Q: What does DFT-r2SCAN give for FeON (space group I4/mmm)?
A: The ∂Eg/∂p is -7.5 meV/GPa, the calculated ∂Eg/∂(ln V) is 1.14 eV, the calculated logarithmic volume derivative of the minimum direct bandgap is 1.14 eV, the relative change in magnetic moment per unit volumetric strain, (dM/M)/(dV/V) is 0.19 and the modulus of hydrostatic compression is 150 GPa.

Q: What does r2SCAN+U give for Fe4O11Sr4 (space group Cmmm)?
A: The ∂Eg/∂p is 7.1 meV/GPa, the calculated ∂Eg/∂(ln V) is -1.06 eV, the calculated logarithmic volume derivative of the minimum direct bandgap is 0.16 eV, the relative change in magnetic moment per unit volumetric strain, (dM/M)/(dV/V) is 0.13 and the modulus of hydrostatic compression is 149 GPa.

Task: estimate the DFT-r2SCAN result for AsCaO6V (space group P-31c).
Answer: ∂Eg/∂p 6.0 meV/GPa, calculated ∂Eg/∂(ln V) -0.68 eV, calculated logarithmic volume derivative of the minimum direct bandgap -0.80 eV and modulus of hydrostatic compression 113 GPa

Q: What does DFT-r2SCAN give for H7LaMg2 (space group P4_12_12)?
A: The ∂Eg/∂p is 10.7 meV/GPa, the calculated ∂Eg/∂(ln V) is -0.72 eV, the calculated logarithmic volume derivative of the minimum direct bandgap is -0.89 eV and the modulus of hydrostatic compression is 67.3 GPa.

Task: estimate the DFT-r2SCAN result for MgN2Zr (space group Pnma).
Answer: ∂Eg/∂p -7.3 meV/GPa, calculated ∂Eg/∂(ln V) 1.15 eV, calculated logarithmic volume derivative of the minimum direct bandgap 0.71 eV and modulus of hydrostatic compression 159 GPa

Task: estimate the r2SCAN+rVV10 result for Bi4SSe5 (space group C2/m).
Answer: ∂Eg/∂p -67.0 meV/GPa, calculated ∂Eg/∂(ln V) 2.11 eV, calculated logarithmic volume derivative of the minimum direct bandgap 0.64 eV and modulus of hydrostatic compression 31.5 GPa

Q: What does r2SCAN+U give for LaMnO6SrTi (space group P1)?
A: The ∂Eg/∂p is -23.3 meV/GPa, the calculated ∂Eg/∂(ln V) is 3.78 eV, the calculated logarithmic volume derivative of the minimum direct bandgap is 3.65 eV, the relative change in magnetic moment per unit volumetric strain, (dM/M)/(dV/V) is 0.27 and the modulus of hydrostatic compression is 162 GPa.

Q: What does DFT-r2SCAN give for MnMoN4Sr2 (space group Pmmn)?
A: The ∂Eg/∂p is -33.3 meV/GPa, the calculated ∂Eg/∂(ln V) is 3.26 eV, the calculated logarithmic volume derivative of the minimum direct bandgap is 4.10 eV, the relative change in magnetic moment per unit volumetric strain, (dM/M)/(dV/V) is 0.23 and the modulus of hydrostatic compression is 97.9 GPa.

Q: What does DFT-r2SCAN give for yttrium fluoride (space group P6_3cm)?
A: The ∂Eg/∂p is 41.8 meV/GPa, the calculated ∂Eg/∂(ln V) is -5.65 eV, the calculated logarithmic volume derivative of the minimum direct bandgap is -6.21 eV and the modulus of hydrostatic compression is 135 GPa.

Q: What does DFT-r2SCAN give for potassium dimesoperiodate (space group P6_3/mmc)?
A: The ∂Eg/∂p is 76.7 meV/GPa, the calculated ∂Eg/∂(ln V) is -2.57 eV, the calculated logarithmic volume derivative of the minimum direct bandgap is -2.57 eV and the modulus of hydrostatic compression is 33.5 GPa.

Q: What does r2SCAN+rVV10 give for C8H10Cl2N6Zn (space group C2/c)?
A: The ∂Eg/∂p is -158 meV/GPa, the calculated ∂Eg/∂(ln V) is 2.01 eV, the calculated logarithmic volume derivative of the minimum direct bandgap is 1.73 eV and the modulus of hydrostatic compression is 12.7 GPa.

Q: What does r2SCAN+rVV10 give for CrCu2S4 (space group P-42m)?
A: The ∂Eg/∂p is 17.8 meV/GPa, the calculated ∂Eg/∂(ln V) is -0.47 eV, the calculated logarithmic volume derivative of the minimum direct bandgap is -0.05 eV and the modulus of hydrostatic compression is 26.6 GPa.